Calculated properties

MACE-MPA-0 (machine-learned potential) predicts that a Ca dopant on a Pt site in Cu3Au-type PtNi3 (1 in every 8 substituted) has a substitution energy E_sub of 1.2 eV.
TPSS predicts that Ga substituting for B in YbBO3 (R-3c) (1 in 8) (remark: doubtful: it includes the strain energy of another functional's geometry) has a substitution energy E_sub of 2.8 eV.
rVV10 predicts that a vanadium dopant on a Mo site (site 2 of 3) in WMo3S2Se6 (Pmm2) (1 in every 6 substituted) has a substitution energy E_sub of 0.0 eV.
r2SCAN+rVV10+SOC gives an Au dopant on a Cu site (next to 2 Al, 8 Cu and 2 Ni) in NiCu6Al (P4/mmm) (1 in every 24 substituted) (remark: doubtful: it includes the strain energy of another functional's geometry) a substitution energy E_sub of 0.0 eV.
r2SCAN+SOC predicts that a Si dopant on a P site in AgIn3P2Se2 (P-4m2) (1 in every 8 substituted) (remark: doubtful: it includes the strain energy of another functional's geometry) has a substitution energy E_sub of 1.7 eV.
r2SCAN+D3(BJ)-ATM predicts that a Nb dopant on a Re site in SrReO3 (C2/m) (1 in every 6 substituted) has a substitution energy E_sub of -2.1 eV.
PBEsol predicts that a F dopant on a B site in V3B2 (P4/mbm) (1 in every 12 substituted) has a substitution energy E_sub of 1.2 eV.
r2SCAN+rVV10 predicts that a Rh dopant on an Al site in L12 trinickel aluminide (1 in every 8 substituted) has a substitution energy E_sub of 2.1 eV.
SevenNet-0 (machine-learned potential) gives a Zn dopant on a Fe site (next to 3 Co, 7 Fe and 4 Ga) in Fe4CoGa2 (R-3m) (1 in every 16 substituted) a substitution energy E_sub of 0.4 eV.
rev-vdW-DF2 gives a Sb dopant on a Ge site (site 1 of 5) in SnSi6C2Ge5 (P1) (1 in every 10 substituted) (remark: doubtful: it includes the strain energy of another functional's geometry) a substitution energy E_sub of 1.1 eV.
MACE-MPA-0 (machine-learned potential) predicts that a C dopant on a N site (3-fold site) in BaN3Cl (P21/m) (1 in every 18 substituted) has a substitution energy E_sub of 1.9 eV.
r2SCAN+rVV10 gives a K dopant on a Rb site in RbGaCr2O8 (C2/m) (1 in every 4 substituted) (remark: doubtful: it includes the strain energy of another functional's geometry) a substitution energy E_sub of 0.1 eV.
PBEsol predicts that Al substituting for Ga (12-fold site) in Zr3IrGa5 (P31m) (1 in 15) has a substitution energy E_sub of -0.2 eV.
PET-OMAD-S (machine-learned potential) predicts that a Si dopant on an Al site (site 2 of 2) in Ga2Al2BAs5 (R3m) (1 in every 8 substituted) has a substitution energy E_sub of 0.9 eV.
r2SCAN gives an In dopant on a Cd site (site 2 of 2) in ordered Mg0.4Cd0.6S (R-3m) (1 in every 9 substituted) a substitution energy E_sub of 0.5 eV.
rMS-RPBEl predicts that an Ag dopant on an Au site in BaMgAu2Ga (I-4m2) (1 in every 10 substituted) (remark: doubtful: it includes the strain energy of another functional's geometry) has a substitution energy E_sub of 0.9 eV.